DFT results

| compound | space group | case | functional | remark | electron band mass [mₑ] |
|---|---|---|---|---|---|
| ordered Sn₀.₂₅Si₀.₇₅ | P3 | - | DFT-LDA | doubtful: the gap is so narrow that the bands may be inverted | 0.28 |
| In₄Al₂P₅Sb | Pm | ε_[001] = -3%, uniaxial | DFT (PBEsol) | - | 0.10 |
| HfSn₂S₅Se | P3m1 | - | optB88-vdW | - | 0.49 |
| Cd₃Pb₅O₈ | Imm2 | - | DFT-LDA | - | 0.45 |